FeRh2S4 (Fd-3m) was studied in r2SCAN meta-GGA, where its density of states within about 0.4 eV of the Fermi level equals 0.605 states/eV per atom.
Pb substituting for Nb in Mg3Nb6O11 (P-3m1) (1 in 12) was studied in r2SCAN+rVV10, where its net spin moment of the cell equals 1 μB and its largest spin moment on one atom equals 0.109 μB.
Within PBEsol+DMFT, a substitutional oxygen impurity at the carbon site in CV2 (P-3m1) (1-in-9 replacement) is found to have a largest lasting moment of a d shell in the paramagnet of 0.105 μB and a largest instantaneous moment of a d shell of 1.811 μB.
Within SevenNet-0 (machine-learned potential), the BaPt2In (11-20) surface (R-3m) (d_slab = 9.3 Å) is found to have a surface energy of 0.63 J/m2.